Simulation summary

Q: What does r²SCAN+rVV10//rev-vdW-DF2 give for the splitting of surface-bound HCHO into surface-bound CH2 and O on the ruthenium (0001) surface already carrying 1.9 ethylcyclopentadienyl ligands per square nanometer (1.59 nm² cell) (remark: the same calculation in rev-vdW-DF2 missed its lab check on clean surfaces' barriers; the clean surface's cell may differ in width)?
A: The ΔE_TS relative to the clean surface (gas-phase reference for both) is 0.16 eV.

Q: What does optB88-vdW//rev-vdW-DF2 give for the reaction HCOOH* + Cl* → HCOO* + HCl* on Mo(110) precovered with 8.0 Cl per nm² (1.12 nm² cell) (remark: the same calculation in rev-vdW-DF2 missed its lab check on clean surfaces' barriers; the barrier may be far too high, as the path may not begin at the reactant's lowest pose; the layer rearranges into a higher form than its reference, and a lower one may exist; it binds differently on the clean surface)?
A: The ΔE_TS relative to the clean surface (gas-phase reference for both) is 2.11 eV.